Computed values

With HSE06, we obtain for triclinic CuGeF₆ (P-1) a calculated energy gap between occupied and unoccupied states of 4.591 eV and a highest spin magnetic moment among all atomic sites of 0.866 Bohr magnetons.